Computed values

r²SCAN+D4 gives SrMgZn5 in I-4m2 a density of states within about 0.2 eV of the Fermi level of 0.253 states/eV per atom.
BEEF-vdW gives Mg$_{5}$In in P4/mmm a formation energy of -0.01 eV per atom.
PET-MAD-S 1.6 (machine-learned potential) gives ZnCdMgO$_{3}$ in P3m1 (biaxially strained by -0.5% in the (0001) plane) a volume of 13.1 Å³ per atom.
PBEsol predicts that AlCuMo$_{6}$ in Pm-3 has a longitudinal speed of sound in a polycrystal of 6.560 km/s, a transverse speed of sound in a polycrystal of 3.544 km/s and an elastic Debye temperature of 481.4 K.